First-principles data

* CH3C(CH)C(CH2)CH3 adsorbed on Ru(10-11): r2SCAN+rVV10//rev-vdW-DF2 (remark: the same calculation in rev-vdW-DF2 missed its lab check) formation energy relative to CH4(g) and H2(g) 3.63 eV
* Ir(CH2CHCH2)2(CH2CCH2) adsorbed on the Ir (111) facet: rev-vdW-DF2 (remark: this method missed its lab check) formation energy E_f with respect to solid iridium and gaseous CH4 and H2 6.98 eV
* N on O's site in amorphous In-Ga-Zn oxide (In:Ga:Zn = 1:1:4), at an O site originally bonded to Zn at 1.90 Å, Zn at 1.91 Å, In at 2.07 Å, Fermi level at the conduction band minimum, against ½N2 and ½O2: DD-PBE0 (remark: a learned potential made the glass; not checked against measurements, and a related check on crystals missed; one site in one model; may include the glass's own relaxation; includes a lasting rearrangement of the glass) defect formation energy, q = +1 6.09 eV
* amorphous indium gallium zinc oxide (In:Ga:Zn = 3:1:1 in atomic ratio) with interstitial oxygen, site with a peroxide configuration at q = 0, one O bonded to two In (2.19, 2.25 Å), the other to Zn (2.05 Å) and In (2.23 Å), E_F at the CBM, referenced to ½O2: DD-PBE0 (remark: a learned potential made the glass; not checked against measurements, and a related check on crystals missed; a single hole may be bound too weakly; one site in one model) defect formation energy, q = -1 0.32 eV
* CH3CHC adsorbed on Al-terminated RuAl(100): rev-vdW-DF2 (remark: this method missed its lab check) formation energy relative to CH4(g) and H2(g) 3.50 eV
* Al(CH3CH(CH2)CH3)(N(CH3)2) adsorbed on Al-terminated Al3Ta(110): r2SCAN+rVV10//rev-vdW-DF2 (remark: the same calculation in rev-vdW-DF2 missed its lab check) reaction energy to form it from solid aluminum and gaseous CH4, NH3 and H2 2.94 eV
* F on O's site in amorphous In-Ga-Zn oxide (In:Ga:Zn = 5:1:3), at an O site originally bonded to Ga at 1.92 Å, Zn at 2.14 Å, In at 2.26 Å, In at 2.28 Å, Fermi level at the conduction band minimum, against ½F2 and ½O2: HSE06 (relaxed in HSE06) (remark: a learned potential made the glass; not checked against measurements; one site in one model) defect formation energy, q = +1 -0.66 eV, defect formation energy, q = -1 0.75 eV
* amorphous indium gallium zinc oxide (In:Ga:Zn = 4:1:1 in atomic ratio) with interstitial oxygen, at a site where it rests at charge 0 as a peroxide ion, with O bonded to In at 2.21 Å, In at 2.24 Å, and O bonded to In at 2.16 Å, In at 2.19 Å, In at 2.36 Å, Fermi level at the conduction band minimum, against ½O2: DD-PBE0 (remark: a learned potential made the glass; not checked against measurements, and a related check on crystals missed; a single hole may be bound too weakly; one site in one model; includes a lasting rearrangement of the glass) defect formation energy, q = -1 0.22 eV
* BHOC(CH3)(CHC(CH3)(O)) on Cu(111): optB88-vdW//rev-vdW-DF2 (remark: the same calculation in rev-vdW-DF2 missed its lab check; some starts fell apart, so it may be short-lived) reaction energy of formation from gaseous BH3, H2O, CH4 and H2 3.79 eV
* an interstitial O2 molecule in amorphous In-Ga-Zn oxide (In:Ga:Zn = 10:1:1), at a site beside a void where it rests at charge 0 as a triplet O2 molecule, with O bonded to In at 2.54 Å, and O bonded to Zn at 2.39 Å, Fermi level at the conduction band minimum, against O2 gas: HSE06 (relaxed in HSE06) (remark: a learned potential made the glass; not checked against measurements, and a related check on crystals missed; without dispersion; one site in one model; the glass itself moved as HSE06 relaxed it) defect formation energy, q = -1 0.71 eV, defect formation energy, q = -2 0.49 eV
* CHCC adsorbed on Si-terminated tetragonal MoSi2(112): optB88-vdW//rev-vdW-DF2 (remark: the same calculation in rev-vdW-DF2 missed its lab check) formation energy relative to CH4(g) and H2(g) 3.99 eV
* BBB adsorbed on Al-terminated theta-CuAl2(001): optB88-vdW//rev-vdW-DF2 (remark: the same calculation in rev-vdW-DF2 missed its lab check) formation energy relative to BH3(g) and H2(g) -1.28 eV
* CH3NHCH2C adsorbed on Ni(111): optB88-vdW//rev-vdW-DF2 (remark: the same calculation in rev-vdW-DF2 missed its lab check) formation energy taking CH4(g), NH3(g) and H2(g) as reference states 2.50 eV
* PH2 adsorbed on the Mo (110) facet: optB88-vdW//rev-vdW-DF2 (remark: the same calculation in rev-vdW-DF2 missed its lab check) formation energy relative to PH3(g) and H2(g) -1.93 eV
* CCHCHCCHC adsorbed on the Rh (111) facet: RPBE//rev-vdW-DF2 (remark: the same calculation in rev-vdW-DF2 missed its lab check) formation energy relative to CH4(g) and H2(g) 8.33 eV
* CH3NCH(ads) on CoSi(100) with Co/Si termination: rev-vdW-DF2 (remark: this method missed its lab check) formation energy taking CH4(g), NH3(g) and H2(g) as reference states 1.78 eV
* carbon interstitial (C_i) in the vicinity of the SiO2–4H-SiC(11-20) interface, 0.8 Å into the amorphous SiO2 from interface 1, bonded to 1 C + 1 O at charge +2, bonded to 1 C + 1 O + 1 Si at charge 0, Fermi level at the VBM of 4H-SiC, against graphite: HSE06 (remark: one site in one model; not checked against measurements) formation energy (q = +2) -1.41 eV, formation energy (q = +1) 0.57 eV, formation energy (q = 0) 1.20 eV
* TiBr2 on Si-terminated C54-TiSi2(111): optB88-vdW//rev-vdW-DF2 (remark: the same calculation in rev-vdW-DF2 missed its lab check) formation energy E_f with respect to solid titanium and gaseous HBr and H2 -3.91 eV
* nitrogen substituting for oxygen in amorphous indium zinc oxide with In:Zn = 1:5, mean over 3 sites with 4 Zn around the defect's anion, Fermi level at the conduction band minimum, against ½N2 and ½O2: HSE06 (remark: a learned potential made the glass; not checked against measurements, and a related check on crystals missed) defect formation energy, q = -1 4.20 eV
* SiCl2SiCl3 adsorbate on CoSi2(111), Si-terminated: r2SCAN+rVV10//rev-vdW-DF2 (remark: the same calculation in rev-vdW-DF2 missed its lab check) formation energy taking HCl(g), SiH4(g) and H2(g) as reference states -5.41 eV
* (O2)_i in low-density a-InGaZnO4 (ρ = 4.75 g cm⁻³), site adjoining a void, optimized at q = 0 to O2 of spin multiplicity 3, one O with no M–O bond, the other with a 2.45 Å bond to Zn, ε_F at the CBM, chemical potential set by O2 gas: HISS (remark: a learned potential made the glass; not checked against measurements, and a related check on crystals missed; without dispersion; one site in one model) defect formation energy, q = 0 -0.04 eV
* Ti(NH2)Br4 adsorbed on N/Ti-terminated TiN(100): optB88-vdW//rev-vdW-DF2 (remark: the same calculation in rev-vdW-DF2 missed its lab check) reaction energy to form it from solid titanium and gaseous HBr, NH3 and H2 -9.48 eV
* SiF2N(CH3)2 adsorbate on IrSi(011) with Si termination, indexed with axes b < a < c: optB88-vdW//rev-vdW-DF2 (remark: the same calculation in rev-vdW-DF2 missed its lab check) formation energy referenced to gas-phase CH4, NH3, SiH4, HF and H2 -3.66 eV
* CCN(ads) on RhAl(110) with Al/Rh termination: optB88-vdW//rev-vdW-DF2 (remark: the same calculation in rev-vdW-DF2 missed its lab check) formation energy taking CH4(g), NH3(g) and H2(g) as reference states 4.60 eV